Formula & Symmetry & System & Method & Remark & Result \\
\hline
α-vanadia & Pmmn, orthorhombic & point defect Co$_\text{V}$ & r2SCAN+rVV10 with HSE06 band edges & further charges may be stable & (+4/+3) level relative to the valence band maximum 0.65 eV; (+4/+3) level's depth below the conduction band minimum 2.61 eV; (+3/+2) level relative to the valence band maximum 1.33 eV; (+3/+2) level's depth below the conduction band minimum 1.93 eV; (+2/0) level relative to the valence band maximum 1.66 eV; (+2/0) level's depth below the conduction band minimum 1.60 eV \\
orthorhombic ScY$_{3}$O$_{6}$ & Cmc2$_{1}$, orthorhombic & point defect O$_\text{i}$ & HSE06 & - & (+2/+1) level relative to the valence band maximum 0.72 eV; (+2/+1) level's depth below the conduction band minimum 4.67 eV; (+1/0) level relative to the valence band maximum 0.82 eV; (+1/0) level's depth below the conduction band minimum 4.58 eV; (0/-2) level relative to the valence band maximum 2.00 eV; (0/-2) level's depth below the conduction band minimum 3.40 eV \\